Simulation summary

With the study of a defect in DD-RSH-CAM (with r2SCAN's lattice and size correction), we obtain for H_{i} in InAlO3 (R-3) an interstitial H donor level below the CBM (DD-RSH-CAM) of 0.21 eV, an EA − E_VBM of the defect (DD-RSH-CAM) of 5.51 eV, a DD-RSH-CAM depth of the defect's deepest level from the nearer band edge of 0.21 eV and a ΔE_form(H_i, q = +1, EF = E_VBM) from DD-RSH-CAM with a H2(g) reservoir of -3.11 eV. With a hydrogen-like model (on r2SCAN+rVV10's band mass), we obtain for H_{i} in Li2Sn3O7 (P-1) (remark: a hydrogen-like estimate) an interstitial H donor level below the CBM (DD-RSH-CAM) of 0.06 eV and a DD-RSH-CAM depth of the defect's deepest level from the nearer band edge of 0.06 eV. With the study of a defect in DD-RSH-CAM (on r2SCAN+rVV10's structures), we obtain for H_{i} in BiIn2O3F3 (P2/c) an interstitial H donor level below the CBM (DD-RSH-CAM) of 0.32 eV, an EA − E_VBM of the defect (DD-RSH-CAM) of 4.49 eV and a DD-RSH-CAM depth of the defect's deepest level from the nearer band edge of 0.32 eV. Calculations on H_{i} in calcite-type indium borate with the study of a defect in DD-RSH-CAM (with r2SCAN's lattice and size correction) yield an interstitial H donor level below the CBM (DD-RSH-CAM) of 0.93 eV, an EA − E_VBM of the defect (DD-RSH-CAM) of 5.42 eV, a DD-RSH-CAM depth of the defect's deepest level from the nearer band edge of 0.93 eV and a ΔE_form(H_i, q = +1, EF = E_VBM) from DD-RSH-CAM with a H2(g) reservoir of -3.03 eV. With the study of a defect in DD-RSH-CAM (with r2SCAN+rVV10's lattice and size correction), we obtain for H_{i} in NaLiSn3O7 (P-1) an interstitial H donor level below the CBM (DD-RSH-CAM) of 0.29 eV, a DD-RSH-CAM depth of the defect's deepest level from the nearer band edge of 0.29 eV and a ΔE_form(H_i, q = +1, EF = E_VBM) from DD-RSH-CAM with a H2(g) reservoir of -4.42 eV. Calculations on interstitial H in Li4HgGe2O7 (Cc) with the study of a defect in DD-RSH-CAM (with r2SCAN's lattice and size correction) yield an interstitial H donor level below the CBM (DD-RSH-CAM) of 0.78 eV, an EA − E_VBM of the defect (DD-RSH-CAM) of 4.93 eV, a DD-RSH-CAM depth of the defect's deepest level from the nearer band edge of 0.78 eV and a ΔE_form(H_i, q = +1, EF = E_VBM) from DD-RSH-CAM with a H2(g) reservoir of -3.60 eV. Calculations on H_{i} in Ga3BO6 (Pnma) with the study of a defect in DD-RSH-CAM (with r2SCAN+rVV10's lattice and size correction) yield an interstitial H donor level below the CBM (DD-RSH-CAM) of 0.53 eV, an EA − E_VBM of the defect (DD-RSH-CAM) of 6.15 eV, a DD-RSH-CAM depth of the defect's deepest level from the nearer band edge of 0.53 eV and a ΔE_form(H_i, q = +1, EF = E_VBM) from DD-RSH-CAM with a H2(g) reservoir of -3.92 eV. With the study of a defect in DD-RSH-CAM (with r2SCAN+rVV10's lattice and size correction), we obtain for H_{i} in LiMg6InO8 (I4/mmm) an interstitial H donor level below the CBM (DD-RSH-CAM) of 0.49 eV, an EA − E_VBM of the defect (DD-RSH-CAM) of 5.85 eV, a DD-RSH-CAM depth of the defect's deepest level from the nearer band edge of 0.49 eV and a ΔE_form(H_i, q = +1, EF = E_VBM) from DD-RSH-CAM with a H2(g) reservoir of -2.88 eV. With the study of a defect in DD-RSH-CAM (with r2SCAN+rVV10's lattice and size correction), we obtain for interstitial H in Ca2ZnSn2O7 (Cmc21) an interstitial H donor level below the CBM (DD-RSH-CAM) of 0.31 eV, an EA − E_VBM of the defect (DD-RSH-CAM) of 4.89 eV, a DD-RSH-CAM depth of the defect's deepest level from the nearer band edge of 0.31 eV and a ΔE_form(H_i, q = +1, EF = E_VBM) from DD-RSH-CAM with a H2(g) reservoir of -3.19 eV. With the study of a defect in DD-RSH-CAM (with r2SCAN+rVV10's lattice and size correction), we obtain for H_{i} in Hf5Sn7O24 (P1) an interstitial H donor level below the CBM (DD-RSH-CAM) of 0.27 eV, an EA − E_VBM of the defect (DD-RSH-CAM) of 5.85 eV, a DD-RSH-CAM depth of the defect's deepest level from the nearer band edge of 0.27 eV and a ΔE_form(H_i, q = +1, EF = E_VBM) from DD-RSH-CAM with a H2(g) reservoir of -3.55 eV. With a hydrogen-like model (on r2SCAN+rVV10's band mass), we obtain for H_{i} in Al2Ge5O13 (C2/c) (remark: a hydrogen-like estimate) an interstitial H donor level below the CBM (DD-RSH-CAM) of 0.03 eV and a DD-RSH-CAM depth of the defect's deepest level from the nearer band edge of 0.03 eV. With the study of a defect in DD-RSH-CAM (with r2SCAN's lattice and size correction), we obtain for interstitial H in Na2HgGeO4 (Pc) an interstitial H donor level below the CBM (DD-RSH-CAM) of 0.28 eV, a DD-RSH-CAM depth of the defect's deepest level from the nearer band edge of 0.28 eV and a ΔE_form(H_i, q = +1, EF = E_VBM) from DD-RSH-CAM with a H2(g) reservoir of -3.39 eV. Calculations on H_{i} in cadmium metaarsenate (P-31m) with a hydrogen-like model (on r2SCAN+rVV10's band mass) (remark: a hydrogen-like estimate) yield an interstitial H donor level below the CBM (DD-RSH-CAM) of 0.04 eV and a DD-RSH-CAM depth of the defect's deepest level from the nearer band edge of 0.04 eV. Calculations on H_{i} in sodium germanate (C2/m) with the study of a defect in DD-RSH-CAM (with r2SCAN's lattice and size correction) yield an interstitial H donor level below the CBM (DD-RSH-CAM) of 1.23 eV, an EA − E_VBM of the defect (DD-RSH-CAM) of 5.85 eV, a DD-RSH-CAM depth of the defect's deepest level from the nearer band edge of 1.23 eV and a ΔE_form(H_i, q = +1, EF = E_VBM) from DD-RSH-CAM with a H2(g) reservoir of -3.33 eV. Calculations on H_{i} in Ga11AlO18 (P3) with the study of a defect in DD-RSH-CAM (with r2SCAN+rVV10's lattice and size correction) yield an interstitial H donor level below the CBM (DD-RSH-CAM) of 0.25 eV, an EA − E_VBM of the defect (DD-RSH-CAM) of 6.01 eV, a DD-RSH-CAM depth of the defect's deepest level from the nearer band edge of 0.25 eV and a ΔE_form(H_i, q = +1, EF = E_VBM) from DD-RSH-CAM with a H2(g) reservoir of -3.06 eV. With the study of a defect in DD-RSH-CAM (on r2SCAN's structures), we obtain for interstitial H in NaSrBO3 (P21/c) an interstitial H donor level below the CBM (DD-RSH-CAM) of 2.95 eV, an EA − E_VBM of the defect (DD-RSH-CAM) of 5.04 eV and a DD-RSH-CAM depth of the defect's deepest level from the nearer band edge of 2.95 eV. With the study of a defect in DD-RSH-CAM (on r2SCAN+rVV10's structures), we obtain for interstitial H in KCdCl3 (Pnma) an interstitial H donor level below the CBM (DD-RSH-CAM) of 2.19 eV, an EA − E_VBM of the defect (DD-RSH-CAM) of 4.78 eV and a DD-RSH-CAM depth of the defect's deepest level from the nearer band edge of 2.19 eV. Calculations on H_{i} in Na2ZrSn2O7 (P-1) with the study of a defect in DD-RSH-CAM (with r2SCAN+rVV10's lattice and size correction) yield an interstitial H donor level below the CBM (DD-RSH-CAM) of 1.06 eV, an EA − E_VBM of the defect (DD-RSH-CAM) of 5.65 eV, a DD-RSH-CAM depth of the defect's deepest level from the nearer band edge of 1.06 eV and a ΔE_form(H_i, q = +1, EF = E_VBM) from DD-RSH-CAM with a H2(g) reservoir of -4.28 eV. With the study of a defect in DD-RSH-CAM (with r2SCAN's lattice and size correction), we obtain for H_{i} in tetragonal spinel zinc germanate an interstitial H donor level below the CBM (DD-RSH-CAM) of 0.28 eV, an EA − E_VBM of the defect (DD-RSH-CAM) of 5.07 eV, a DD-RSH-CAM depth of the defect's deepest level from the nearer band edge of 0.28 eV and a ΔE_form(H_i, q = +1, EF = E_VBM) from DD-RSH-CAM with a H2(g) reservoir of -2.60 eV. Calculations on H_{i} in disodium cyanamide (C2/m) with the study of a defect in DD-RSH-CAM (with r2SCAN's lattice and size correction) yield an interstitial H donor level below the CBM (DD-RSH-CAM) of 2.30 eV, an EA − E_VBM of the defect (DD-RSH-CAM) of 4.19 eV, a DD-RSH-CAM depth of the defect's deepest level from the nearer band edge of 2.30 eV and a ΔE_form(H_i, q = +1, EF = E_VBM) from DD-RSH-CAM with a H2(g) reservoir of -1.77 eV. Calculations on H_{i} in bismuth indate (Pnma) with the study of a defect in DD-RSH-CAM (with r2SCAN+rVV10's lattice and size correction) yield an interstitial H donor level below the CBM (DD-RSH-CAM) of 0.99 eV, an EA − E_VBM of the defect (DD-RSH-CAM) of 3.23 eV, a DD-RSH-CAM depth of the defect's deepest level from the nearer band edge of 0.99 eV and a ΔE_form(H_i, q = +1, EF = E_VBM) from DD-RSH-CAM with a H2(g) reservoir of -1.94 eV. Calculations on H_{i} in Ca3Cd2O5 (C2/m) with the study of a defect in DD-RSH-CAM (with r2SCAN+rVV10's lattice and size correction) yield an interstitial H donor level below the CBM (DD-RSH-CAM) of 0.26 eV, an EA − E_VBM of the defect (DD-RSH-CAM) of 4.65 eV, a DD-RSH-CAM depth of the defect's deepest level from the nearer band edge of 0.26 eV and a ΔE_form(H_i, q = +1, EF = E_VBM) from DD-RSH-CAM with a H2(g) reservoir of -2.29 eV. Calculations on H_{i} in LiMg4InO6 (P4/nmm) with the study of a defect in DD-RSH-CAM (with r2SCAN+rVV10's lattice and size correction) yield an interstitial H donor level below the CBM (DD-RSH-CAM) of 0.70 eV, an EA − E_VBM of the defect (DD-RSH-CAM) of 5.46 eV, a DD-RSH-CAM depth of the defect's deepest level from the nearer band edge of 0.70 eV and a ΔE_form(H_i, q = +1, EF = E_VBM) from DD-RSH-CAM with a H2(g) reservoir of -2.30 eV.